Formula	Case	Functional	Remark	Gibbs energy of activation at 25 °C taken as the largest increase from the reactants or any preceding minimum [kJ mol⁻¹]	lg(k/s⁻¹) per bond from Eyring theory at 25 °C and c(etchant) = 1 mol/L
the aqueous cleavage of the Sc-N bond of Sc(OH)2(H2O)-NHSc(OH)2(H2O) (a cluster model of ScN) by HF	3 further explicit waters, etchant at 1 mol/L, a path on which the metal first binds the new group	ωB97M-V/C-PCM//B3LYP-D4	this method missed its lab check; the metal has fewer neighbors than in many solids, so may react far more easily than its film; the metal may hold too few waters; ωB97M-V's barriers on metals are below measured ones; forms with a further bridge, which can be much lower, were left out	62.8	1.8